TaW4Mo (P21/m) was studied in HSE06, where its electronic density of states near the Fermi level (within about 0.4 eV) equals 0.331 states/eV per atom. ZrTi3Se8 (P-3m1, No. 164) was studied in OFR2, where its electronic density of states near the Fermi level (within about 0.4 eV) equals 0.283 states/eV per atom. Within r2SCAN, the neutral Pt_i defect in RhPt2Zn4 (I4/mmm, No. 139) (supercell of 28 atoms) is found to have an electronic density of states near the Fermi level (within about 0.4 eV) of 0.257 states/eV per atom. Within HSE06, the neutral Sr_In defect (6-fold site) in SrIn5 (F-43m, No. 216) (supercell of 24 atoms) is found to have an electronic density of states near the Fermi level (within about 0.4 eV) of 0.425 states/eV per atom. Within PBEsol, W substituting for Ta (site 3 of 3) in HfTa3C3 (R3m) (1 in 12) is found to have an electronic density of states near the Fermi level (within about 0.4 eV) of 0.392 states/eV per atom. Within optB88-vdW, the In_Si defect in TiNb2Si2 (P4/mbm, No. 127) (sublattice concentration 1/12) is found to have an electronic density of states near the Fermi level (within about 0.4 eV) of 0.395 states/eV per atom. Within PBEsol, a neutral Ag vacancy (next to 8 Ag and 4 In) in Ag12In3Sn (Fmmm) (32-atom cell) is found to have an electronic density of states near the Fermi level (within about 0.4 eV) of 0.328 states/eV per atom. Vanadium on the titanium site in ScTi2Fe3 (P4/mmm, No. 123) (sublattice concentration 1/8) was studied in HSE06, where its electronic density of states near the Fermi level (within about 0.4 eV) equals 0.237 states/eV per atom. Within PBEsol, Mg9AlPd4Cu2 (P1, No. 1) (well-separated dopants) is found to have an electronic density of states near the Fermi level (within about 0.4 eV) of 0.343 states/eV per atom. Within v2-sregTM, the neutral As_Co defect in CoNiAs (Pnma, No. 62) (supercell of 24 atoms) is found to have an electronic density of states near the Fermi level (within about 0.4 eV) of 0.661 states/eV per atom. Within PBEsol, W substituting for Nb in Nb2GaC MAX phase (P63/mmc) (1 in 16) is found to have an electronic density of states near the Fermi level (within about 0.4 eV) of 0.403 states/eV per atom. The neutral V_Rh defect in SrRhIrGe2 (I-4m2, No. 119) (supercell of 25 atoms) was studied in rev-vdW-DF2, where its electronic density of states near the Fermi level (within about 0.4 eV) equals 0.347 states/eV per atom. Within r2SCAN, Si substituting for Ge (site 3 of 5) in Ti4ZnGe7 (I-4m2) (7.14% Si) is found to have an electronic density of states near the Fermi level (within about 0.4 eV) of 0.370 states/eV per atom. Within r2SCAN, the neutral V_Si defect (next to 2 Hf, 2 Si and 5 Ti) in HfTi3Si4 (Pmc21, No. 26) (supercell of 32 atoms) is found to have an electronic density of states near the Fermi level (within about 0.4 eV) of 0.500 states/eV per atom. The neutral v_V defect in VNi5 (Cmmm, No. 65) (supercell of 36 atoms) was studied in r2SCAN, where its electronic density of states near the Fermi level (within about 0.4 eV) equals 1.222 states/eV per atom. The neutral V_Mg defect (next to 4 Ga and 8 Mg) in Mg2Ga (R32, No. 155) (supercell of 24 atoms) was studied in r2SCAN, where its electronic density of states near the Fermi level (within about 0.4 eV) equals 0.355 states/eV per atom.